Calculated properties

At the r2SCAN level, Sr2Ir3Zn2 [C2/m] shows a magnitude of C_Q(Zn) of 16.5 MHz and a highest ν_NQR(Zn) of 4.38 MHz.
At the r2SCAN+rVV10 level, Rb₃K₂CuSb₂ [No. 166] shows a magnitude of C_Q(Cu) of 46.7 MHz, a highest ν_NQR(Cu) of 23.4 MHz, an antimony electric field gradient (V_zz) of 1.24 ×10²¹ V/m², a Sb-site field-gradient asymmetry parameter of 0.00, a magnitude of C_Q(Sb) of 16.2 MHz and a highest ν_NQR(Sb) of 4.87 MHz.
According to r2SCAN, Ba₄LuRe₂O₁₂ [No. 166] has a magnitude of C_Q(Re) of 100 MHz and a highest ν_NQR(Re) of 30.0 MHz.
At the r2SCAN+rVV10 level, SrCuBi [No. 194] shows a magnitude of C_Q(Cu) of 36.8 MHz, a highest ν_NQR(Cu) of 18.4 MHz, a bismuth electric field gradient (V_zz) of -17.1 ×10²¹ V/m², a Bi-site field-gradient asymmetry parameter of 0.00, a magnitude of C_Q(Bi) of 174 MHz and a highest ν_NQR(Bi) of 29.0 MHz.
At the r2SCAN+rVV10 level, C₁₂H₁₆Cl₂N₄Ni [No. 14] shows a magnitude of C_Q(Cl) of 12.7 MHz and a highest ν_NQR(Cl) of 6.34 MHz.
At the r2SCAN+U level, Ca2Mn(PO4)2·2H2O [P-1] shows a magnitude of C_Q(Mn) of 20.5 MHz, a highest ν_NQR(Mn) of 5.46 MHz, a phosphorus electric field gradient (V_zz) of -1.69 ×10²¹ V/m² and a P-site field-gradient asymmetry parameter of 0.64.
According to r2SCAN, MgNi7Sb2 [I4/mmm] has a magnitude of C_Q(Sb) of 125 MHz and a highest ν_NQR(Sb) of 37.4 MHz.
At the r2SCAN+rVV10 level, HfNTe [No. 59] shows a magnitude of C_Q(N) of 0.385 MHz, a highest ν_NQR(N) of 0.376 MHz, a tellurium electric field gradient (V_zz) of 45.8 ×10²¹ V/m² and a Te-site field-gradient asymmetry parameter of 0.81.
At the r2SCAN level, SrEuH₂Br₂ [No. 99] shows a magnitude of C_Q(Eu) of 120 MHz, a highest ν_NQR(Eu) of 35.9 MHz, a hydrogen electric field gradient (V_zz) of 0.019 ×10²¹ V/m², a H-site field-gradient asymmetry parameter of 0.55, a magnitude of C_Q(H) of 0.0013 MHz and a highest ν_NQR(H) of 0.0012 MHz.
At the r2SCAN level, GdCdTiSbO₇ [No. 74] shows a magnitude of C_Q(Sb) of 98.5 MHz and a highest ν_NQR(Sb) of 28.0 MHz.
At the r2SCAN+U+rVV10 level, KLiMnI₄ [No. 82] shows a magnitude of C_Q(Li) of 0.031 MHz, a highest ν_NQR(Li) of 0.016 MHz, a manganese electric field gradient (V_zz) of 7.28 ×10²¹ V/m², a Mn-site field-gradient asymmetry parameter of 0.00, a magnitude of C_Q(Mn) of 58.1 MHz and a highest ν_NQR(Mn) of 17.4 MHz.
At the r2SCAN level, SrIrCuAl₅ [No. 44] shows a magnitude of C_Q(Cu) of 5.72 MHz and a highest ν_NQR(Cu) of 2.96 MHz.
At the r2SCAN level, Y₃In₂Al₂ [No. 12] shows a magnitude of C_Q(Al) of 5.78 MHz and a highest ν_NQR(Al) of 1.73 MHz.
At the r2SCAN level, Y₄MgRu₂Zn [No. 166] shows a magnitude of C_Q(Ru) of 6.24 MHz, a highest ν_NQR(Ru) of 1.87 MHz, a zinc electric field gradient (V_zz) of 0.61 ×10²¹ V/m², a Zn-site field-gradient asymmetry parameter of 0.00, a magnitude of C_Q(Zn) of 1.81 MHz and a highest ν_NQR(Zn) of 0.543 MHz.
According to r2SCAN+rVV10, MgPuI6 [P-31m] has a magnitude of C_Q(I) of 364 MHz and a highest ν_NQR(I) of 99.0 MHz.
According to r2SCAN, Ba₂NiCuIn₆ [No. 166] has a magnitude of C_Q(Ni) of 7.74 MHz, a highest ν_NQR(Ni) of 3.87 MHz, a copper electric field gradient (V_zz) of 1.04 ×10²¹ V/m², a Cu-site field-gradient asymmetry parameter of 0.00, a magnitude of C_Q(Cu) of 5.55 MHz and a highest ν_NQR(Cu) of 2.78 MHz.
According to r2SCAN, HfNiCuSi₂ [No. 119] has a magnitude of C_Q(Ni) of 2.39 MHz, a highest ν_NQR(Ni) of 1.19 MHz, a copper electric field gradient (V_zz) of 1.34 ×10²¹ V/m², a Cu-site field-gradient asymmetry parameter of 0.00, a magnitude of C_Q(Cu) of 7.14 MHz and a highest ν_NQR(Cu) of 3.57 MHz.
At the r2SCAN level, Sc₃Ru₂RhAl₃ [No. 189] shows a magnitude of C_Q(Ru) of 75.8 MHz, a highest ν_NQR(Ru) of 22.7 MHz, a rhodium electric field gradient (V_zz) of -2.22 ×10²¹ V/m², a Rh-site field-gradient asymmetry parameter of 0.00, an aluminum electric field gradient (V_zz) of -0.90 ×10²¹ V/m² and an Al-site field-gradient asymmetry parameter of 0.15.
At the r2SCAN level, NiAlGe [P4/nmm] shows a magnitude of C_Q(Al) of 5.03 MHz, a highest ν_NQR(Al) of 1.51 MHz, a germanium electric field gradient (V_zz) of -7.39 ×10²¹ V/m², a Ge-site field-gradient asymmetry parameter of 0.00, a magnitude of C_Q(Ge) of 35.0 MHz and a highest ν_NQR(Ge) of 5.84 MHz.
At the r2SCAN level, SrCuP₂ [No. 63] shows a magnitude of C_Q(Cu) of 6.39 MHz and a highest ν_NQR(Cu) of 3.26 MHz.
According to r2SCAN+rVV10, LiSrBiCl6 [P-31c] has a magnitude of C_Q(Sr) of 17.3 MHz, a highest ν_NQR(Sr) of 2.89 MHz, a bismuth electric field gradient (V_zz) of 3.69 ×10²¹ V/m², a Bi-site field-gradient asymmetry parameter of 0.00, a magnitude of C_Q(Bi) of 37.6 MHz and a highest ν_NQR(Bi) of 6.27 MHz.
According to r2SCAN, LiZr₂(AsO₄)₃ [No. 167] has a magnitude of C_Q(Zr) of 3.67 MHz, a highest ν_NQR(Zr) of 1.10 MHz, an arsenic electric field gradient (V_zz) of 2.45 ×10²¹ V/m², an As-site field-gradient asymmetry parameter of 0.01, a magnitude of C_Q(As) of 18.5 MHz and a highest ν_NQR(As) of 9.23 MHz.
According to r2SCAN+rVV10, Rb₂CaZnAs₂ [No. 72] has a magnitude of C_Q(Ca) of 3.38 MHz, a highest ν_NQR(Ca) of 0.724 MHz, a zinc electric field gradient (V_zz) of -1.27 ×10²¹ V/m², a Zn-site field-gradient asymmetry parameter of 0.95, a magnitude of C_Q(Zn) of 3.73 MHz and a highest ν_NQR(Zn) of 0.996 MHz.
According to r2SCAN+rVV10, C₁₈H₁₈Br₂N₂O₂ [No. 2] has a magnitude of C_Q(N) of 3.55 MHz, a highest ν_NQR(N) of 2.98 MHz, a bromine electric field gradient (V_zz) of 72.9 ×10²¹ V/m², a Br-site field-gradient asymmetry parameter of 0.09, a magnitude of C_Q(Br) of 544 MHz and a highest ν_NQR(Br) of 272 MHz.